First-principles data

transition-state theory with Eckart tunneling on CCSD(T)//ωB97X-D3(BJ) gives the homogeneous gas reaction in which RhCl(CO) oxidatively adds CH3OH to afford RhH(CH3O)Cl(CO) (remark: the same calculation in ωB97M-V missed its lab check on rates; needs a change of spin, so may be far slower; may be far slower at low pressure; its basis overbinds saddles with such heavy atoms, so the barrier is probably too low) a log10(k_∞/cm³ molecule⁻¹ s⁻¹) at 100 °C on the singlet surface of -15.9, a log10(k_∞/cm³ molecule⁻¹ s⁻¹) at 200 °C on the singlet surface of -15.5, a log10(k_∞/cm³ molecule⁻¹ s⁻¹) at 300 °C on the singlet surface of -15.2 and a log10(k_∞/cm³ molecule⁻¹ s⁻¹) at 400 °C on the singlet surface of -15.0.